First-principles data

formula  system  functional  ionization potential [eV]
argutite (GeO2)  (100) face, 4.5-Å-thick slab  LDA  8.7